Simulation summary

PET-OMat-S (machine-learned potential) run on SnTaF6 (No. 225), in the FeTaF6 lattice (remark: without LO-TO splitting) finished: ω_max(Γ) = 773 cm⁻¹